Computed values

Ta1 Te4 Zr1 (space group P-3m1), point defect Sb_Ta, 1 out of 4
functional: LDA
remark: doubtful: it includes the strain energy of another functional's geometry
substitution energy: 1.42 eV

Al1 B4 Ta1 (space group Pmmm), point defect Ga_Al, 1 out of 4
functional: PBE
substitution energy: 1.85 eV

ordered Cd0.5Zn0.5Se0.5Te0.5 (space group R3m), point defect Ag_Zn, 1 out of 7
functional: MACE-MPA-0 (machine-learned potential)
substitution energy: 0.95 eV

alpha-Ti3C2Si, point defect As_Si, 1 out of 8
functional: PET-OMAD-S (machine-learned potential)
substitution energy: -0.36 eV

KTaO3 (space group Pm-3m), As substituting for O, 1 in 24
functional: MACE-MPA-0 (machine-learned potential)
substitution energy: 7.74 eV

ordered In0.5Ga0.5P0.5As0.5 (space group Pmm2), point defect Sn_In, -1% biaxial strain in the (001) plane ({001} in the parent tetragonal cell), 1/8 doping
functional: PBE
remark: doubtful
substitution energy: 0.99 eV

β-Ge3N4 (space group P63/m), O substituting for N (site 2 of 2), 1 in 16
functional: PBE+D3(BJ)
remark: doubtful: it includes the strain energy of another functional's geometry
substitution energy: -0.46 eV

sodium bismuth titanate (NaBiTi2O6) (space group C2/m), point defect F_O (3-fold site), 1 out of 18
functional: revPBE
remark: doubtful: it includes the strain energy of another functional's geometry
substitution energy: 0.26 eV

ordered MgSn0.5Si0.5N2 (space group I-4), point defect Sb_Sn, 1 out of 4
functional: PBEsol
remark: doubtful: it includes the strain energy of another functional's geometry
substitution energy: 2.18 eV

ordered Si0.5Sn0.5 (space group Cm), point defect In_Si (site 5 of 5), 1 out of 15
functional: PET-OMAD-S (machine-learned potential)
substitution energy: 0.27 eV

Al10 Nb1 Ti1 (space group P312), point defect Zn_Al (site 2 of 5), 1 out of 30
functional: PBEsol
substitution energy: 0.51 eV

pyrite-type PtSb2 (space group Pa-3), Ga substituting for Sb, 1 in 32
functional: PET-MAD-S 1.6 (machine-learned potential)
substitution energy: 0.32 eV

ordered Mg0.5Zn0.5O (space group P4/mmm), point defect Cu_Mg, 1 out of 8
functional: PET-OMat-S (machine-learned potential)
substitution energy: 5.05 eV

CaF2-type nickel disilicide, point defect As_Si, 1 out of 16
functional: r²SCAN
substitution energy: 0.92 eV

ordered H2Mg0.5Zn0.5O2 (space group C2/m), point defect Sb_Mg, 1 out of 4
functional: PBE+D3(BJ)
substitution energy: 6.87 eV

Ag1 Ti2 (space group I4/mmm), point defect Zn_Ag, 1 out of 9
functional: LDA
remark: doubtful: it includes the strain energy of another functional's geometry
substitution energy: -0.19 eV

sodium tetraselenophosphate (Na3PSe4) (space group P-421c), point defect Sb_P, 1 out of 4
functional: PBE
substitution energy: 0.31 eV

C1 Hf1 Si1 Ti1 (space group Pmc21), point defect P_C, 1 out of 8
functional: PBE
substitution energy: -1.22 eV

Sn2Si5Ge7 (space group Cm), B substituting for Si (site 3 of 3), 1 in 10
functional: r2SCAN+SOC
remark: doubtful: it includes the strain energy of another functional's geometry
substitution energy: 1.17 eV

TiSiC2 (space group P3m1), Sc substituting for Ti (site 1 of 3), 1 in 9
functional: PBEsol
substitution energy: 1.14 eV

ordered Ba0.5Ca0.5TiO3 (space group Amm2), point defect Cs_Ba, 1 out of 4
functional: PET-OMat-S (machine-learned potential)
substitution energy: 4.59 eV

ordered Ga0.5Al0.5P (space group R3m), point defect Te_P (next to 3 Al and 1 Ga), +4.5% (0001) biaxial strain ({111} of the parent cubic lattice), 1 out of 14 replaced
functional: r2SCAN+D3(BJ)
remark: doubtful: it includes the strain energy of another functional's geometry
substitution energy: 1.17 eV

Ge1 N4 Si2 (space group Cc), point defect Ga_Ge, 1 out of 4
functional: PBE
remark: doubtful: it includes the strain energy of another functional's geometry
substitution energy: 0.91 eV

trinickel silicide (Ni3Si) (space group Pm-3m), point defect Ga_Si, 1 out of 8
functional: PBE
substitution energy: 0.67 eV